GGA-PBE run on MnCoPdNi (space group Pmm2) (remark: without LO-TO splitting) finished: highest optical phonon frequency at Γ = 244 cm-1
PBE+D3(BJ) run on ordered InSe0.75S0.25 (space group P3m1), As_{Se} center (site 1 of 3), 1/12 substitution (remark: doubtful: the moment doesn't fit the electron count, so bands are partly filled on this k-mesh) finished: net spin magnetic moment per cell = 0.555 μB, maximum spin magnetic moment on a single atom = 0.059 μB
r²SCAN run on FeCoB (space group Fmmm), (110) surface, 7.1 Å film finished: density of electronic states g(E) within roughly 0.2 eV on either side of the Fermi level = 0.592 states/eV per atom, spin polarization near the Fermi level = -43.17 %, maximum spin magnetic moment on a single atom = 2.838 μB
GGA-PBEsol run on InGa4 (space group P4/nbm), (100) surface, 11.4 Å film finished: average nearest-neighbor distance = 2.684 Å, z_max − z_min of the slab's atomic positions = 9.703 Å, minimum interatomic distance = 2.636 Å